DFT results

monoclinic IGZO (InGaZnO4) (space group P2/m, monoclinic), native Zn interstitial (Zn_{i}), Ga and Zn ordered in rows, charge +2, on the In site with 6 O at 2.17 to 2.23 Å, atom: Zn with 4 O at 1.93 to 1.94 Å, 1 In at 2.47 Å, 2 Zn at 2.67 Å and 1 Ga at 2.71 Å, part of the defect | HSE06 ΔSCF on r²SCAN geometries (remark: such values missed their lab check, which had only other elements; metastable, as the same atoms form a lower defect) | Zn 2p core-level shift relative to the perfect crystal: 1.44 eV
Si-doped monoclinic ZrO2 (P21/c) with 6.25% of cation sites substituted, clamped to the polar phase's (001) plane at +3% biaxial strain, in its own lowest orientation, one quasi-random Zr30Si2O64 cell | r²SCAN+rVV10 (remark: not checked against measurements) | shortest axis of the pseudocubic unit cell: 5.118 Å | intermediate edge length of the pseudocubic cell: 5.200 Å | longest pseudocubic axis: 5.465 Å
free-standing (011) slab of polar orthorhombic (Pca21) HfO2 with 12 cation layers, polar axis c, bare | r²SCAN+rVV10 (remark: not checked against measurements; it may have no barrier to the lower form; only metastable) | mean Bader charge of the cations in cation layer 7 from the face the polarization points toward: 2.66 e | mean Bader charge of the cations in cation layer 8 from the face the polarization points toward: 2.66 e | mean Bader charge of the cations in cation layer 9 from the face the polarization points toward: 2.66 e | mean Bader charge of the cations in cation layer 10 from the face the polarization points toward: 2.66 e | mean Bader charge of the cations in cation layer 11 from the face the polarization points toward: 2.64 e | mean Bader charge of the cations in cation layer 12 from the face the polarization points toward: 2.60 e
surface reaction CH3CH2OH(ads) → CH3CHOH(ads) + H(ads) on Ru(0001) precovered with 1.9 ethylcyclopentadienyl groups per nm², 1.59 nm² cell | harmonic transition-state theory on rev-vdW-DF2 (remark: this method missed its lab check on clean surfaces' barriers) | decadic logarithm of the forward rate coefficient in s⁻¹ at 200 °C: 3.8 | decadic logarithm of the forward rate coefficient in s⁻¹ at 300 °C: 5.4 | decadic logarithm of the forward rate coefficient in s⁻¹ at 400 °C: 6.5 | log10 of the reverse rate constant in s⁻¹ at 300 °C, per site at unit coverages: 2.8 | decadic logarithm of the reactive sticking coefficient at 300 °C in the absence of blocking by the layer: -6.0
isolated Rh atom on free-standing monolayer 1H-MoS2 stretched biaxially by 4%, with two closest-spaced S vacancies on opposite faces, where it lands, in a periodic sheet of 79 atoms | HSE06+rVV10 on r²SCAN+rVV10 geometries | ε_HOMO relative to E_vac on the atom's side: -6.06 eV | LUMO energy referenced to vacuum at the atom-bearing face: -5.16 eV
pristine Mo(110), reaction [C4H9O3P]H* + HfCl4 → [C4H9O3P]HfCl3* + HCl at a full inhibitor layer of butylphosphonic acid (bound by BuPO3H2 → PC4H10O3* + ½ H2; 5.9 per nm²), less one molecule per cell,, 1.54 nm² cell, gas at 10 Pa | transition-state theory on optB88-vdW//r²SCAN+rVV10 (remark: not checked against measurements; a higher saddle may lie on the way; a lower path may exist; the reference layer relaxed to a lower form; with estimated vibrations) | log10 of the net rate per site in s⁻¹ at 150 °C, ignoring competing reactions: -23.3 | log10 of the net rate per site in s⁻¹ at 250 °C, ignoring competing reactions: -18.9 | log10 of the net rate per site in s⁻¹ at 350 °C, ignoring competing reactions: -15.9
BCl3(ads) on clean Ir(111), coverage 0.98 per nm², intact | vdW-DF2 (remark: at best metastable, as a reacted form is lower in r2SCAN+rVV10) | d_min(B_ads-Ir_surf): 2.16 Å
amorphous 2:1:1 indium-gallium-zinc oxide, Ga atom (bonded to 4 O at 1.85 to 1.88 Å), defect-free, quenched sample 2 | HSE06 on r²SCAN geometries (remark: such values missed their lab check; a learned potential made the glass) | ⁷¹Ga quadrupole coupling constant (C_Q): 5.9 MHz